DFT results

* Rb1 S2 Y1 in R3̄m: r2SCAN+rVV10 shifted to the HSE06 gap refractive index at 589 nm (across c) 2.25, refractive index at 589 nm (along c) 2.16
* Mg23 Sb1 Y6 in Fm3̄m: r2SCAN meta-GGA mean Bader charge (Y) 1.33 e, mean Bader charge (Mg) -0.26 e, mean Bader charge (Sb) -2.11 e
* La8Sb4AsTe3 in R-3m: r2SCAN+rVV10 states at the Fermi level 0.40 per eV per atom
* Na2 O8 P2 U1 in P3̄: r2SCAN+U electron density of states mass 14 m_e, effective density of conduction states at 300 K 1.3e+21 per cm³, distance to the next conduction band of its spin 0.00 eV, distance to the conduction bottom of the other spin 0.80 eV, hole density of states mass 26 m_e, effective density of valence states at 300 K 3.3e+21 per cm³
* B2 Ir2 La1 N1 in I4/mmm: r2SCAN meta-GGA formation energy -1.1 eV per atom
* Ce2 Mg1 Na3 S6 in C2/m: r2SCAN meta-GGA net magnetic moment 0.0 μB per atom
* C1 Sc1 Y2 Zn1 in P4/mmm: r2SCAN meta-GGA mean Bader basin volume (Y) 17.6 Å³, mean Bader basin volume (Sc) 13.5 Å³, mean Bader basin volume (Zn) 39.5 Å³, mean Bader basin volume (C) 19.4 Å³
* Al1 C2 Mn4 Si1 in P6̄m2: r2SCAN meta-GGA shear modulus 94.7 GPa, Young's modulus 242 GPa, Poisson ratio 0.28, density 5.72 g/cm³, hydrostatic bulk modulus 183 GPa, universal anisotropy index 0.06
* Cl6 In1 Pu1 Tl1 in Pc: r2SCAN+U field gradient Vzz (Tl) 4.30 ×10²¹ V/m², field gradient's asymmetry (Tl) 0.37, field gradient Vzz (In) -1.29 ×10²¹ V/m², field gradient's asymmetry (In) 0.79, quadrupole coupling size (In) 24.2 MHz, highest NQR line (In) 3.81 MHz
* ordered LaPt₂Sb₀.₅As₁.₅ in P4̄m2: r2SCAN meta-GGA plasma frequency 3.75 eV, rms Fermi velocity 6.30 ×10⁵ m/s, resistivity times mean free path 23.2 ×10⁻¹⁶ Ω m², lowest plasma frequency 2.73 eV, highest plasma frequency 4.17 eV, resistivity times mean free path along best axis 18.5 ×10⁻¹⁶ Ω m²
* Ag1 Ce1 S1 Se2 Sr1 in Cmcm: r2SCAN+rVV10 volume 26 Å³ per atom
* La5 N1 Se4 in I4/mmm: r2SCAN+rVV10 formation energy -2.1 eV per atom
* Fe8 Ga1 Hf3 in R3m: r2SCAN meta-GGA plasma frequency 2.66 eV, rms Fermi velocity 2.81 ×10⁵ m/s, resistivity times mean free path 22.7 ×10⁻¹⁶ Ω m², lowest plasma frequency 2.65 eV, highest plasma frequency 2.69 eV, resistivity times mean free path along best axis 22.4 ×10⁻¹⁶ Ω m²
* Au1 Hf1 Pd1 Pt1 in I4̄m2: r2SCAN meta-GGA shear modulus 82.8 GPa, Young's modulus 219 GPa, Poisson ratio 0.32, density 17 g/cm³, hydrostatic bulk modulus 205 GPa, universal anisotropy index 0.57
* Bi1 Ge1 O6 Sb1 in P3̄1c: r2SCAN meta-GGA electrons per atom (filled shells, O 2p) 5.0, band centre from the valence band top (filled shells, O 2p) -3.19 eV
* Bi1 Zr3 in P4/mmm: r2SCAN meta-GGA field gradient Vzz (Bi) -9.14 ×10²¹ V/m², field gradient's asymmetry (Bi) 0.00, quadrupole coupling size (Bi) 93.3 MHz, highest NQR line (Bi) 15.6 MHz
* C₉H₁₃Cl₂N₃O₄PtS in P1̄: r2SCAN+rVV10 electron density of states mass 9.2 m_e, effective density of conduction states at 300 K 6.9e+20 per cm³, distance to the next conduction band 0.07 eV, hole mass 15 m_e, hole density of states mass 8.8 m_e, effective density of valence states at 300 K 6.5e+20 per cm³
* Cs4K2Cd2O in C2/m: HSE06 hybrid DFT sizes of the largest moments within atomic spheres (Cd) 0.21 μB
* Ga1 In1 La2 Te5 in Cmc2₁: r2SCAN+rVV10 mean Bader basin volume (La) 24.0 Å³, mean Bader basin volume (In) 24.2 Å³, mean Bader basin volume (Ga) 17.7 Å³, mean Bader basin volume (Te) 39.2 Å³
* F6 Li2 Tc1 in P4₂/mnm: r2SCAN meta-GGA hole mass (in the ab plane) 6.0 m_e
* PtSbSe in P213: r2SCAN meta-GGA absorption of a small sphere in water (400 to 700 nm) 11 μm²/μm³, absorption of a small sphere in water (700 to 1350 nm) 9.2 μm²/μm³
* Fe1 Ga1 Ni2 in Fm3̄m: r2SCAN meta-GGA log moment slope with log volume 0.65, hydrostatic bulk modulus 185 GPa
* SmTeI in Pmmn: r2SCAN+rVV10 mean electron effective mass 0.80 electron masses
* ordered Cs₂Rb₀.₅K₀.₅As in P6̄m2: r2SCAN+rVV10 mean electron effective mass 0.21 electron masses